DFT results

Crystal & Symmetry & System & Method & Result \\
\hline
F2K2O5SrTc2 & #139 & double counting: following, kelvin: 600 & r²SCAN+DMFT at 600 K with no U on the anions, paramagnetic & band gap of the paramagnetic state from DMFT 0.0 eV; DMFT long-time local moment along one axis in the paramagnetic state, maximum over sites 0.56 μ_B; highest DMFT-calculated instantaneous local moment along the quantization axis 1.74 μ_B \\
NbSi2Zr & #55 & - & r2SCAN & formation energy per atom -0.7 eV/atom \\